We ran HSE06 on L12 Ir3V (uniaxially strained by +3% along [001], zero transverse strain) and found that its N(E) within ~0.2 eV of EF is 0.354 states/eV per atom, its average Fermi velocity is 6.368 10⁵ m/s, its energy difference ΔE with respect to the unstrained lattice is 22.13 meV per atom and its applied uniaxial stress (σ > 0 for tension) is 16.82 GPa.
We ran rSCAN on GaMoTa (space group I4mm, tetragonal) and found that its N(E) within ~0.2 eV of EF is 0.311 states/eV per atom and its average Fermi velocity is 3.687 10⁵ m/s.
When AuMgSe4Zn2 (space group I-42m, tetragonal) (biaxial ε∥ = -1.2%, (001) plane) is calculated with PBEsol, the N(E) within ~0.2 eV of EF is 0.540 states/eV per atom, the energy difference ΔE with respect to the unstrained lattice is 0.872 meV per atom and the ⟨σ∥⟩ (tension positive) is -0.565 GPa.
We ran HSE03 on ordered PbGe0.5Sn0.5 (space group P3m1, trigonal) and found that its N(E) within ~0.2 eV of EF is 0.131 states/eV per atom.
We ran rVV10 on 1T-TiTe2 (space group P-3m1) (+1.5% shear strain between [1-100] and [11-20]) and found that its N(E) within ~0.2 eV of EF is 0.520 states/eV per atom, its average Fermi velocity is 3.706 10⁵ m/s, its energy difference ΔE with respect to the unstrained lattice is 0.504 meV per atom and its shear stress is 0.404 GPa.
When AgCRuY2 (space group P4/mmm, tetragonal) is calculated with MS-PBEl, the N(E) within ~0.2 eV of EF is 0.459 states/eV per atom.
When PdRh (space group P3m1, trigonal) is calculated with HSEsol+SOC, the N(E) within ~0.2 eV of EF is 0.983 states/eV per atom and the average Fermi velocity is 3.911 10⁵ m/s.
When NbRuSi (space group P-6m2, hexagonal) (biaxial ε∥ = +3%, (10-10) plane) is calculated with LDA (VWN), the N(E) within ~0.2 eV of EF is 0.592 states/eV per atom and the average Fermi velocity is 4.776 10⁵ m/s.
We ran HSE06 on HfAg2Au (space group I4/mmm) (on the lattice of TiAg2Au) (remark: doubtful: it relaxed to a cell whose proportions differ from the given one's by over 8%) and found that its N(E) within ~0.2 eV of EF is 0.387 states/eV per atom and its average Fermi velocity is 5.730 10⁵ m/s.
When BSb (space group R-3m) is calculated with TASK, the N(E) within ~0.2 eV of EF is 0.026 states/eV per atom.
We ran HSE06 on ScAu5 (space group P4/mmm) and found that its N(E) within ~0.2 eV of EF is 0.331 states/eV per atom.
When LaPt2Sn2 (space group I4/mmm, tetragonal) is calculated with PBEsol, the N(E) within ~0.2 eV of EF is 0.426 states/eV per atom, the Drude plasma energy ħω_p averaged over directions is 5.308 eV, the ωp (basal plane) is 6.002 eV, the ⟨ρλ⟩ (orientational average) is 13.56 10⁻¹⁶ Ω m², the ab-plane ρ × λ is 10.64 10⁻¹⁶ Ω m² and the ρλ figure of merit for c-axis transport is 30.07 10⁻¹⁶ Ω m².
We ran AM05 on CrB-type VB (space group Cmcm) (+2.4% biaxial strain in the (100) plane) and found that its N(E) within ~0.2 eV of EF is 0.330 states/eV per atom, its average Fermi velocity is 3.945 10⁵ m/s, its energy difference ΔE with respect to the unstrained lattice is 19.75 meV per atom and its ⟨σ∥⟩ (tension positive) is 14.42 GPa.
When TiBiS2 (space group P-6m2) (+1.8% shear strain between [11-20] and [0001]) is calculated with SCAN, the N(E) within ~0.2 eV of EF is 0.275 states/eV per atom, the near-EF spin polarization is 7.77 % and the largest atomic spin magnetic moment is 0.697 μ_B.
When scandium monotelluride (space group P6_3/mmc, hexagonal) (at 1.5 GPa) is calculated with r2SCAN, the N(E) within ~0.2 eV of EF is 0.572 states/eV per atom.
We ran LDA on Cu2MoBr6 (space group R-3) and found that its N(E) within ~0.2 eV of EF is 0.681 states/eV per atom, its near-EF spin polarization is 89.49 % and its largest atomic spin magnetic moment is 1.884 μ_B.